Compound & Symmetry & Method & Result \\
\hline
orthorhombic HgCdTe2 & #60 & r2SCAN+rVV10 & electron affinity (EA) of a single layer 3.96 eV; monolayer thickness between outermost atomic centers 3.76 Å; d_interlayer (bulk) 6.49 Å; shortest interlayer contact 3.56 Å \\
VO(PO4) & C2/m & r2SCAN+rVV10 & electron affinity (EA) of a single layer 6.06 eV; monolayer thickness between outermost atomic centers 2.15 Å; d_interlayer (bulk) 4.18 Å; shortest interlayer contact 2.56 Å \\
rhombohedral Bi2MgSe4 & #166 & r2SCAN+rVV10 & electron affinity (EA) of a single layer 4.48 eV; monolayer thickness between outermost atomic centers 10.13 Å; layer strain upon isolation from the bulk -0.2 %; d_interlayer (bulk) 13.00 Å; shortest interlayer contact 3.72 Å \\
trigonal SnP2O6F2 & #147 & r2SCAN+rVV10 & electron affinity (EA) of a single layer 3.35 eV; monolayer thickness between outermost atomic centers 6.27 Å; layer strain upon isolation from the bulk -0.4 %; d_interlayer (bulk) 6.66 Å; shortest interlayer contact 2.92 Å \\